{"compound": "monoclinic copper technetium oxide CuTcO4", "space_group": "P2_1/c, monoclinic", "method": "DFT (r2SCAN)", "calculated VBM–CBM gap [eV]": 0.00}
{"compound": "trigonal potassium gold indium sulfide KAuIn2S4", "space_group": "P-3m1, trigonal", "method": "r²SCAN+rVV10", "average volume per atom [A^3/atom]": 23.5}
{"compound": "tetragonal ordered AgSe0.5S0.5 (001)", "space_group": "I-42d, tetragonal", "method": "DFT (r2SCAN)", "surface energy per unit area [J m-2]": 0.11}
{"compound": "trigonal cadmium selenide", "space_group": "P3_121, trigonal", "method": "hybrid DFT (HSE06)", "calculated VBM–CBM gap [eV]": 1.24, "experiment": "CdSe (phase not stated): band gap = 1.74 eV (bulk, direct)"}
{"compound": "orthorhombic CsSbN2", "space_group": "Pbca, orthorhombic", "method": "r²SCAN+rVV10", "crystal density [g/cm³]": 5.84, "energy above the convex hull of competing phases [meV atom⁻¹]": 442, "energy of cohesion [eV/atom]": 3.18}
{"compound": "Sc3B5O12", "space_group": "Pmna", "method": "DFT (r2SCAN)", "magnetic moment per atom [μ_B/atom]": 0.00}
{"compound": "cubic hafnium niobium nitride Hf20Nb6N27", "space_group": "Fm-3m, cubic", "method": "DFT (r2SCAN)", "magnetic moment per atom [μ_B/atom]": 0.00}
{"compound": "triclinic yttrium zirconium nitride Y2Zr7N10", "space_group": "P-1, triclinic", "method": "DFT (r2SCAN)", "ΔHf [eV/atom]": -1.90}
{"compound": "hexagonal potassium copper selenide KCuSe", "space_group": "P6_3/mmc, hexagonal", "method": "r²SCAN+rVV10", "shear modulus [GPa]": 27, "Young modulus [GPa]": 67}
{"compound": "tetragonal titanium zinc antimonide TiZnSb", "space_group": "P4/nmm, tetragonal", "method": "DFT (r2SCAN)", "crystal density [g/cm³]": 6.82, "energy above the convex hull of competing phases [meV atom⁻¹]": -27, "energy of cohesion [eV/atom]": 3.31, "DOS at the Fermi level [per eV per atom]": 0.40}
{"compound": "triclinic MgMo9Zn7Al18Ge (100)", "space_group": "P1, triclinic", "method": "RPBE", "DFT-RPBE adsorption energy E_ads of H [eV]": -0.55, "DFT-RPBE adsorption energy E_ads of N [eV]": -1.08, "RPBE adsorption energy difference E_ads(H) − E_ads(N) [eV]": 0.53}
{"compound": "α-sodium disulfide", "space_group": "P-62m, hexagonal", "method": "the study of doping limits (r²SCAN+rVV10, against HSE06's band edges)", "p-type pinning level E_pin − E_VBM [eV]": -0.60, "n-type doping limit below the conduction band minimum [eV]": 0.18}
{"compound": "tetragonal sodium lanthanum selenide NaLaSe2", "space_group": "I4_1/amd, tetragonal", "method": "r²SCAN+rVV10", "crystal density [g/cm³]": 4.74, "energy above the convex hull of competing phases [meV atom⁻¹]": 6, "energy of cohesion [eV/atom]": 4.70}
{"compound": "orthorhombic CsZr12Si12Te7Se5I", "space_group": "Amm2, orthorhombic", "method": "DFT (r2SCAN)", "ΔHf [eV/atom]": -1.05}
{"compound": "orthorhombic hafnium vanadium phosphide HfVP", "space_group": "Pnma, orthorhombic", "system": "H interstitial", "method": "DFT (r2SCAN)", "binding energy (BE) of one additional H atom [eV]": -0.21, "relaxation volume of one H interstitial [Å³]": 2.4, "Δμ_tot of the cell upon incorporation of a single H atom [μB]": 0.00}
{"compound": "tetragonal cesium actinium oxide CsAcO2 (100)", "space_group": "P4/nmm, tetragonal", "method": "r²SCAN+rVV10", "surface energy per unit area [J m-2]": 0.47}
{"compound": "tetragonal ScGa2Al intermetallic", "space_group": "P4/mmm, tetragonal", "system": "(100) facet", "method": "DFT (r2SCAN)", "surface energy per unit area [J m-2]": 1.10}
{"compound": "Ta3Re2Au2", "space_group": "I4/mmm", "system": "(001) surface", "method": "DFT (r2SCAN)", "remark": "on (001), next to Au", "energy barrier for dissociating gaseous H2O on the surface (r²SCAN) [eV]": 0.93, "r2SCAN H2O* dissociation barrier [eV]": 1.23, "r2SCAN saddle-point energy for H2O dissociation [eV]": 0.93, "final-state energy for H2O dissociation onto adjacent sites (r2SCAN) [eV]": 0.53}
{"compound": "S6O17", "space_group": "P1", "method": "DFT (r2SCAN)", "average volume per atom [A^3/atom]": 14.4}
{"compound": "HfTaN2", "space_group": "Pbcm", "method": "DFT (r2SCAN)", "B0 [GPa]": 312}
{"compound": "MgPtAu4Sc2O8", "space_group": "C2/m", "system": "(22-1) surface", "method": "DFT (r2SCAN)", "surface energy per unit area [J m-2]": 0.94}
{"compound": "m-gallium telluride", "method": "HSE06+D3", "magnetic moment per atom [μ_B/atom]": 0.00}
{"compound": "cubic strontium palladium selenide SrPd3Se4", "space_group": "Pm-3n, cubic", "method": "DFT (r2SCAN)", "average volume per atom [A^3/atom]": 22.1}
{"compound": "triclinic calcium bismuth vanadium oxide CaBi7V8O32", "space_group": "P1, triclinic", "method": "DFT (r2SCAN)", "ΔHf [eV/atom]": -2.17}
{"compound": "Os2TiSn", "space_group": "Fm-3m", "method": "r²SCAN+rVV10", "crystal density [g/cm³]": 14.73, "energy above the convex hull of competing phases [meV atom⁻¹]": 70, "energy of cohesion [eV/atom]": 6.72}
{"compound": "trigonal ZrCoBi2 intermetallic", "space_group": "P3m1, trigonal", "method": "DFT (r2SCAN)", "magnetic moment per atom [μ_B/atom]": 0.00}
{"compound": "NiFe2InTe3", "space_group": "C2/m", "method": "r²SCAN, with faces that a learned potential relaxed and DFT didn't", "E_form of a 5 nm particle from MLFF-relaxed slabs not re-relaxed in DFT [eV/atom]": -0.055}
{"compound": "orthorhombic hafnium molybdenum cobalt silicide HfMoCo2Si2 (120)", "space_group": "Pmn2_1, orthorhombic", "method": "DFT (r2SCAN)", "remark": "on (120), next to Co, Hf, Mo and Si", "energy barrier for dissociating gaseous N2 on the surface (r²SCAN) [eV]": 0.02, "r2SCAN N2* dissociation barrier [eV]": 1.11, "r2SCAN saddle-point energy for N2 dissociation [eV]": 0.02, "final-state energy for N2 dissociation onto adjacent sites (r2SCAN) [eV]": -1.16}
{"compound": "orthorhombic lead(II) oxide", "space_group": "Ibam, orthorhombic", "method": "r²SCAN+rVV10", "hydrogenic donor binding energy [meV]": 7.1, "effective Bohr radius of a hydrogenic donor [angstrom]": 29.0, "total (electronic + ionic) dielectric constant ε0 for screening of a point charge": 35.3}
{"compound": "rhombohedral Sc4O4(OH)2Se", "space_group": "R-3m, rhombohedral", "method": "G0W0 from r²SCAN (with r²SCAN's spin-orbit coupling added)", "calculated G0W0+SOC direct band gap [eV]": 3.38, "calculated difference between the direct and fundamental band gaps (G0W0+SOC) [eV]": 0.56}
{"compound": "tetragonal hafnium platinum silicide HfPt5Si", "space_group": "P4/mmm, tetragonal", "method": "DFT (r2SCAN)", "crystal density [g/cm³]": 17.60, "energy above the convex hull of competing phases [meV atom⁻¹]": 183, "energy of cohesion [eV/atom]": 6.49, "DOS at the Fermi level [per eV per atom]": 0.17}
{"compound": "Ba7Ta6O21", "space_group": "P63/mmc", "system": "(0001) surface", "method": "DFT (r2SCAN)", "remark": "on (0001), next to O and Ta", "final-state energy for H2 dissociation onto adjacent sites (r2SCAN) [eV]": 1.82}